Compound; Space group; Theory; Result
SnHgZnTe3; Cm; r²SCAN; hole effective mass m_h* harmonically averaged over directions 0.552 m_e
Al8P7As; R3; MACE-MPA-0 (machine-learned potential); ΔH_f -0.4 eV atom⁻¹